{"compound": "TiNbC2", "space_group": "R-3m", "system": "P_C, 1 in 14", "method": "r²SCAN", "lattice constant a [angstrom]": 3.155, "lattice parameter c [angstrom]": 15.43, "⟨d⟩ from the doped site to its 6 NNs [angstrom]": 2.378, "atomic volume change ΔΩ/Ω_0 [%]": 3.349}
{"compound": "CdFeBr4", "space_group": "C2/m", "system": "ultrathin sheet, 1 layer", "method": "LDA", "near-Fermi-level density of states (DOS, window half-width ≈ 0.2 eV) [states/eV per atom]": 0.977, "spin polarization near E_F [%]": -100, "largest local spin magnetic moment μ_spin [Bohr magnetons]": 3.359}
{"compound": "LiCuS", "space_group": "P42/mmc", "system": "(101) facet, 6.4 Å film", "method": "r²SCAN", "surface formation energy [J m-2]": 0.32}
{"compound": "V4C3N", "space_group": "Pm-3m", "method": "PBEsol", "near-Fermi-level density of states (DOS, window half-width ≈ 0.4 eV) [states/eV per atom]": 0.595}
{"compound": "GaP (gallium phosphide)", "system": "neutral V_Ga, 32-atom cell", "method": "PBEsol", "remark": "doubtful: the moment doesn't fit the electron count, so bands are partly filled on this k-mesh", "calculated largest energy gap near the Fermi level [eV]": 1.191, "calculated ε(lowest unoccupied) − ε(highest occupied) [eV]": 0.000, "expt.": "GaP (F-43m): band gap 2.25 eV (p-type)"}
{"compound": "face-centered cubic titanium", "system": "(110) facet, 8.6 Å film", "method": "PET-OMat-S (machine-learned potential)", "surface formation energy [J m-2]": 1.78, "expt.": "Ti (phase not stated): mean surface energy 1.7 J/m² (high temperature, printed temperature unit doubtful)"}
{"compound": "antiperovskite Fe3ZnC", "method": "MACE-MPA-0 (machine-learned potential)", "cell volume per atom [A^3/atom]": 10.8}
{"compound": "AlGaMgO4", "space_group": "Imma", "method": "PBEsol", "formation energy per atom [eV atom⁻¹]": -2.62}